Simulation summary

Compound, Symmetry, System, Functional, Result
monoclinic FeCo₄ intermetallic, C2/m, +2% uniaxial deformation along [100], MEAM (force field), volume 11.4 Å³/atom
Li2NbBiO6, R3, -, PET-OMAD-S+D3(BJ) (machine-learned potential), elastic constant C44 45.80 GPa; Poisson's ratio (Hill average) 0.233; longitudinal speed of sound in a polycrystal 4.905 km/s; transverse speed of sound in a polycrystal 2.895 km/s; elastic Debye temperature 426.3 K
ZnAl2O4, Fd-3m, on the lattice of ZnGa2O4, HSE03, computed band gap 4.94 eV
In3Al2GaSe6, -, "sheet, +1.5% biaxial strain in its plane", PBE0@PBE, computed smallest direct gap 3.225 eV